First-principles data

Calculations on Be on B's site next to O on N's site in BN [F-43m] (in its lowest form at each charge) with HSE06 (remark: not checked against measurements) yield a minimum principal component of the elastic dipole tensor for q = 0 (positive = expansive) of 4.7 eV, an intermediate eigenvalue of the elastic dipole tensor in charge state 0 (positive for lattice expansion) of 6.2 eV and a largest principal value of the elastic dipole tensor in charge state 0 (positive for lattice expansion) of 6.2 eV.
Calculations on Ge on the Zr site neighboring Y on the Zr site in monoclinic zirconium oxide [No. 14] (charge-state-specific ground-state geometry) with HSE06 (remark: the pair may not be bound; not checked against measurements) yield a lowest principal value of the force dipole tensor at defect charge q = -3, Fermi level at the top of the valence band (positive when it dilates the crystal) of 12.0 eV, an intermediate principal component of the defect elastic dipole in charge state -3, Fermi energy at the valence-band maximum, positive for a defect that expands the host of 18.6 eV and a largest principal value of the elastic dipole tensor in charge state -3 with the Fermi level at the VBM (positive for lattice expansion) of 29.5 eV.